First-principles data

compound & space group & case & theory & remark & result \\
\hline
ZnBi₂ZrO₆ & R3, no. 146 & - & HSE & - & theoretical VBM–CBM gap 4.25 eV \\
RbLiI₂ & Immm, no. 71 & - & r2SCAN+D3(BJ)-ATM & - & theoretical VBM–CBM gap 4.36 eV \\
BaCdSe₂O₆ & R-3, no. 148 & - & SCAN+rVV10 & - & average electron effective mass 2.52 m0 \\
NaLi2BiI6 & R3 & - & HSE & - & mass density 4.632 g cm⁻³; avg. NN distance r_NN 3.006 Å; lattice constant a 7.697 Å; c-axis length 21.11 Å; average I-site bond length (4 nearest neighbors) 3.098 Å \\
VPd2Au & P4/mmm & +1.5% uniaxial strain along [100], other dimensions held & HISS+SOC & - & theoretical VBM–CBM gap 0.00 eV \\
CdHgZn₂Se₄ & Cm, no. 8 & - & GGA-PBEsol & - & lowest optical-branch frequency at the BZ center (negative for an imaginary mode) 24.06 cm-1 \\
Ir₃PtGe₄ & P4/mmm, no. 123 & - & MS1 & - & average DOS within approximately ±0.2 eV of the Fermi level 0.643 states/eV per atom \\
FePtNi & I4mm & +1.6% biaxial strain in the (110) plane & GGA-PBEsol & - & magnetization M 1.25 μB/atom \\
LuIrF₆ & R-3, no. 148 & - & B3LYP+SOC & - & cell volume per atom 17.7 Å^3/atom \\
InScCu2O2Te2 & P4mm & - & PET-OMat-S (machine-learned potential) & - & cell volume per atom 18.5 Å^3/atom \\
Ba₂CuSeO₆ & Fm-3m, no. 225 & - & GGA-PBEsol & - & average DOS within approximately ±0.2 eV of the Fermi level 0.298 states/eV per atom; spin polarization around the Fermi energy -73.30 %; highest spin magnetic moment among all atomic sites 0.550 μ_B \\
TaRh2 & Cmcm & - & r²SCAN & - & E_f -0.50 eV per atom \\
HfAuAgZn & F-43m, no. 216 & - & GGA-PBEsol & without LO-TO splitting & highest Γ-point phonon frequency 143 cm-1 \\
MgLuCuP₂ & P3m1, no. 156 & - & r²SCAN & - & theoretical VBM–CBM gap 0.23 eV \\
CaLiP & P6₃/mmc, no. 194 & - & rMS-RPBEl & - & E_f -1.02 eV per atom \\
PtAuZn & I4mm, no. 107 & - & GGA-PBEsol & - & Debye temperature from elastic constants 226.7 K \\
Mo2Ru3Ir2Rh & Amm2 & - & LDA & - & average DOS within approximately ±0.2 eV of the Fermi level 0.559 states/eV per atom \\
SnGe₄Si & Imm2, no. 44 & external pressure of 4.5 GPa & rMS-RPBEl & - & cell volume per atom 23.1 Å^3/atom \\
P₂S & P2₁/m, no. 11 & - & r2SCAN+D3(BJ) & - & ω_max(Γ) of the simulation cell 497.4 cm-1 \\
InAlBAs₃ & Cm, no. 8 & - & GGA-PBEsol & - & lowest optical-branch frequency at the BZ center (negative for an imaginary mode) 61.32 cm-1; mean phonon thermal conductivity κ_ph at a temperature of 300 K 20.38 W/mK; average lattice thermal conductivity of the isotopically pure crystal at 300 K 20.48 W/mK \\
CaPb₃Te₂Br₄ & Pm, no. 6 & - & r2SCAN+rVV10 & - & hole eff. mass (directional harmonic avg.) 2.249 m0; ω_max(Γ) of the simulation cell 194.8 cm-1; mixing energy relative to Pb₂TeBr₂ and Ca₂TeBr₂ in the R-3m structure -0.929 meV atom⁻¹ \\
Ti₂AgGa & Fm-3m, no. 225 & - & r2SCAN+rVV10 & - & E_f -0.19 eV per atom \\
Na₄H₂O₂BrCl & Pm, no. 6 & - & r2SCAN+D3(BJ) & - & static dielectric constant κ 6.2 \\
MgCd₂Te₃ & Pm, no. 6 & - & mBEEF & - & mixing energy relative to MgTe and CdTe in the R3m structure 0.894 meV atom⁻¹ \\